First-principles data

Q: What does MS1 give for Ir substituting for Ti (3-fold site) in Ti8C5 (R-3m) (1 in 16)?
A: The DOS within ~0.4 eV of EF is 0.489 states/eV per atom.